Calculated properties

formula; space group; system; functional; result
hexagonal BaSb; P6̄2m; -; r2SCAN+rVV10 and r2SCAN; "strongest infrared line 116 cm-1; strongest infrared line's intensity 86.0 km/mol; total infrared intensity 219 km/mol; highest polar longitudinal frequency 139 cm-1"
cubic Cd₃Te₄Zn; P4̄3m; -; r²SCAN; "band gap's slope at 300 K (by thermal expansion) -0.08 meV/K; band gap's zero point shift (by thermal expansion) -12 meV; band gap's shift at 300 K (by thermal expansion) -26 meV"
orthorhombic O₇SbY₃; Cmcm; electron carriers; HSE06 + SOC; "Seebeck coefficient at 300 K (doping 1e+18 per cm³) -415 μV/K; Seebeck coefficient at 300 K (doping 1e+19 per cm³) -223 μV/K; Seebeck coefficient at 300 K (doping 1e+20 per cm³) -75 μV/K"
Ba2CaGa2P4; C2/m; -; HSE06 + SOC; "undoped Seebeck coefficient (best conducting, 600 K) -552 μV/K; undoped Seebeck coefficient (best conducting, 900 K) -408 μV/K; undoped Seebeck coefficient (second, 600 K) 429 μV/K; undoped Seebeck coefficient (second, 900 K) 383 μV/K; undoped Seebeck coefficient (third, 600 K) -267 μV/K; undoped Seebeck coefficient (third, 900 K) -172 μV/K"
Cs2U3O8(TeO3)2; P-1; -; HSE06; "electronic permittivity 3.16; refractive index 1.78; birefringence 0.223; reflectance below the gap 0.078; electronic polarisability 41.5 Å³ per formula unit"
ErAl3(BO3)4; R32; -; HSE06; "electronic permittivity 3.01; refractive index 1.73; birefringence 0.072; reflectance below the gap 0.072; electronic polarisability 17.1 Å³ per formula unit"
Ba2CuO2I; P21/m; -; r2SCAN+rVV10 and r2SCAN; "electron Frohlich coupling 3.64; electron polaron binding 105 meV; electron polaron mass 2.7 m_e; mean longitudinal polar phonon 27 meV"
Cd3SiO5; P4/nmm; -; r²SCAN; "rms displacement along one axis at 0 K (Cd) 0.040 Å; rms displacement along one axis at 0 K (Si) 0.041 Å; rms displacement along one axis at 0 K (O) 0.058 Å"
tetragonal Au₂CaO₈Sr₄; I4/mmm; -; r²SCAN; highest polar longitudinal frequency 610 cm-1
monoclinic In₂Te₃; Cc; -; r2SCAN+rVV10 and r2SCAN; "largest longitudinal e 0.23 C/m²; largest longitudinal d 8.4 pC/N; largest shear d 15.8 pC/N; size of hydrostatic d 5.5 pC/N; largest longitudinal g 74.1 mV m/N; largest thickness coupling k2 1.4 %"
orthorhombic BaGaLaO₄; P2₁2₁2₁; hole carriers; r2SCAN + SOC; "Seebeck coefficient at 600 K (doping 1e+18 per cm³) 778 μV/K; Seebeck coefficient at 600 K (doping 1e+19 per cm³) 580 μV/K; Seebeck coefficient at 600 K (doping 1e+20 per cm³) 383 μV/K; Seebeck coefficient at 600 K (doping 1e+21 per cm³) 194 μV/K"
monoclinic Cu₂HgS₂Se₂Si; C2; -; r²SCAN; "highest phonon frequency 501 cm-1; highest longitudinal phonon frequency at gamma 501 cm-1; mean phonon frequency 187 cm-1; Debye temperature of the mean phonon frequency 359 K; widest phonon gap 89 cm-1; zero point energy 34.8 meV/atom"